Calculated properties

Compound & Symmetry & System & Functional & Distance from the Li atom to its nearest neighbour, O (charge -1) [Å] & Displacement of the Li atom from the lattice site (charge -1) [Å] & Distance from the Li atom to its nearest neighbour, O (charge -3) [Å] & Displacement of the Li atom from the lattice site (charge -3) [Å] \\
\hline
Pb2ZrTiO6 & R3m & Li on Zr's site & DFT (r2SCAN) & 1.88 & 0.30 & 1.98 & 0.04 \\